Computed values

According to DFT-PBE, Cd3S2SeTeZn (space group #6) (2 + 2 superlattice) has a volume of 27.8 Å³/atom.